* Cs₃SrCu₂(SCN)₇ (space group I4̄2m, #121): r2SCAN meta-GGA mean Cs Bader volume 38.3 Å³, mean Sr Bader volume 17.2 Å³, mean Cu Bader volume 14.3 Å³, mean C Bader volume 11.1 Å³, mean N Bader volume 20.9 Å³, mean S Bader volume 28.3 Å³
* SrMg₃TiN₄ (space group Cm, #8): HSE06 hybrid DFT calculated minimum direct band gap 3.52 eV, calculated band gap in the presence of spin-orbit coupling 3.36 eV
* Mg₃NiO₄ (space group Cmmm, #65): r2SCAN+U average partial charge on magnesium by Bader partitioning 1.75 e, average partial charge on nickel by Bader partitioning 1.26 e, average partial charge on oxygen by Bader partitioning -1.62 e
* K3Y3TeS8 (space group R-3m): r2SCAN+rVV10 average volume per atom 27 Å³/atom